Within PBE+D3(BJ), the neutral V_S defect in Ga4Se3S (P3m1) (relative to the pure elements, supercell of 32 atoms) (remark: doubtful) is found to have a ΔE_f of 3.3 eV. A neutral W-on-Mo antisite in W2MoSi6 (C222) (36-atom cell, from the pure elements) was studied in PBEsol, where its ΔE_f equals 0.6 eV. The neutral V_Se defect in LiCuIn2Se4 (I-4) (relative to the pure elements, supercell of 32 atoms) was studied in PBE, where its ΔE_f equals 1.9 eV. The neutral Al_Mg defect in MgAl3 (Cmmm) (Mg-rich limit, 32-atom supercell) was studied in r2SCAN (remark: doubtful: it includes the strain energy of another functional's geometry), where its ΔE_f equals 0.0 eV.